Within r2SCAN, MgTiCu4Ga2 [P4/mmm, #123] is found to have a volume of 13.5 Å³ per atom.
CaZnSi [P6_3/mmc, #194] was studied in r2SCAN, where its permittivity at 633 nm (ε1) equals 15 and its permittivity at 633 nm (ε2) equals 26.
SrMoF6 [P312, #149] was studied in r2SCAN+U, where its site moments (Mo) equals 1.13 μB.
Ag3Au4Al [P4/mmm, #123] was studied in r2SCAN, where its states at the Fermi level equals 0.25 per eV per atom.
GdMoB4 [Pbam, #55] was studied in r2SCAN, where its bulk modulus equals 217 GPa.
RhSCl [P3m1, #156] was studied in r2SCAN+rVV10, where its formation energy equals -0.79 eV per atom.
Y2(CN2)NCl [Cmmm] was studied in r2SCAN + spin-orbit coupling, where its valence spin splitting equals 0.00 meV, its valence spin splitting coefficient α equals 0.00 eV Å, its conduction spin splitting equals 0.00 meV and its conduction spin splitting coefficient α equals 0.00 eV Å.
Sr4SBr6 [P4_2/nmc, #137] was studied in r2SCAN+rVV10, where its computed band gap equals 4.36 eV.
Sc6SbSe5 [C2/m, #12] was studied in r2SCAN, where its elastic constant (C11) equals 139 GPa, its elastic constant (C12) equals 47.4 GPa, its elastic constant (C13) equals 63.8 GPa, its elastic constant (C22) equals 140 GPa, its elastic constant (C23) equals 63.4 GPa and its elastic constant (C33) equals 124 GPa.
Within r2SCAN, NbFe4Ni15 [P4/mmm, #123] is found to have a states at the Fermi level of 0.57 per eV per atom.
Within r2SCAN+rVV10, Tl2ScGaCl6 [R-3, #148] is found to have a computed least direct gap with spin-orbit coupling of 2.86 eV.
Ca6Pd5In [Immm, #71] was studied in r2SCAN, where its resistivity times mean free path along worst axis equals 17.7 ×10⁻¹⁶ Ω m².
VRh6Sb [P4/mmm, #123] was studied in r2SCAN, where its states at the Fermi level equals 0.55 per eV per atom.
Within r2SCAN, MgPd8Pt2 [C2/m, #12] is found to have a mean Bader charge (Mg) of 1.62 e, a mean Bader charge (Pd) of -0.16 e and a mean Bader charge (Pt) of -0.18 e.
BaCu2Zn3 [P6/mmm] was studied in r2SCAN, where its colour CIELAB (L*) equals 85, its colour CIELAB (a*) equals 0.00, its colour CIELAB (b*) equals 2 and its colour CIELAB (C*) equals 2.
NiAu6Zn [P4/mmm, #123] was studied in r2SCAN, where its elastic constant (C11) equals 197 GPa, its elastic constant (C12) equals 122 GPa, its elastic constant (C13) equals 143 GPa, its elastic constant (C33) equals 182 GPa, its elastic constant (C44) equals 35.0 GPa and its elastic constant (C66) equals 17.1 GPa.
Within r2SCAN, Ca2Mg3Pt2In [Cm, #8] is found to have a plasma frequency of 4.20 eV, a rms Fermi velocity of 5.49 ×10⁵ m/s, a resistivity times mean free path of 16.9 ×10⁻¹⁶ Ω m², a lowest plasma frequency of 2.91 eV, a highest plasma frequency of 4.94 eV and a resistivity times mean free path along best axis of 13.6 ×10⁻¹⁶ Ω m².
KBiCu2Cl6 [R-3, #148] was studied in r2SCAN+rVV10, where its formation energy equals -1.17 eV per atom.
BaSrLa2Se4 [P2/m, #10] was studied in r2SCAN+rVV10, where its formation energy equals -2.29 eV per atom.
Within r2SCAN, RbTaSi3O9 [P-6c2, #188] is found to have a mean Bader charge (Rb) of 0.91 e, a mean Bader charge (Ta) of 3.16 e, a mean Bader charge (Si) of 3.34 e and a mean Bader charge (O) of -1.56 e.
Within r2SCAN, zirconium pyroarsenate (ZrAs2O7) [Pnnm, #58] is found to have an electron effective mass of 0.53 electron masses.
Within r2SCAN, CoNi2AuN [P4/mmm] is found to have a nearest neighbours (Co–N) of 1.88 Å, a nearest neighbours (Ni–N) of 1.93 Å and a nearest neighbours (Ni–Au) of 2.69 Å.
SrPa(BO3)2 [R-3, #148] was studied in r2SCAN, where its electron effective mass equals 1.80 electron masses.
Within r2SCAN, EuRhO3 [Pnma, #62] is found to have an elastic constant (C11) of 303 GPa, an elastic constant (C12) of 141 GPa, an elastic constant (C13) of 184 GPa, an elastic constant (C22) of 327 GPa, an elastic constant (C23) of 123 GPa and an elastic constant (C33) of 249 GPa.
Within r2SCAN, Cu5FeS4 [Pm, #6] is found to have a resistivity times mean free path along worst axis of 982 ×10⁻¹⁶ Ω m².
Pd2InO4 [I4_1/a, #88] was studied in HSE06, where its computed band gap with spin-orbit coupling equals 0.00 eV.
Hf2ZrFeCu2Al3 [Amm2, #38] was studied in r2SCAN, where its nearest neighbours (Cu–Al) equals 2.48 Å, its nearest neighbours (Fe–Al) equals 2.54 Å, its nearest neighbours (Hf–Fe) equals 2.63 Å and its nearest neighbours (Zr–Fe) equals 2.67 Å.
CsIn2Bi2 [I4/mmm, #139] was studied in r2SCAN+rVV10, where its interband ε2 (0.5 eV) equals 3.5, its interband ε2 (0.75 eV) equals 3.1, its interband ε2 (1 eV) equals 3.9, its interband ε2 (1.25 eV) equals 4.2, its interband ε2 (1.5 eV) equals 5.6 and its interband ε2 (2 eV) equals 16.
Within r2SCAN, Ni6ZnAl8 [R-3, #148] is found to have an interband ε2 (3 eV) of 10 and an interband ε2 (5 eV) of 9.8.
Cs3Pb2Br9 [P-3m1, #164] was studied in r2SCAN+rVV10, where its reflectance (450 nm) equals 16 %, its reflectance (550 nm) equals 8 %, its reflectance (633 nm) equals 8 % and its reflectance (650 nm) equals 8 %.
BaPt2GaGe [I4mm] was studied in r2SCAN, where its reflectance (450 nm) equals 37 %, its reflectance (550 nm) equals 41 %, its reflectance (633 nm) equals 64 % and its reflectance (650 nm) equals 67 %.
Within r2SCAN, NiPS [Pmn2_1, #31] is found to have a magnetic moment of 0.18 μB per atom.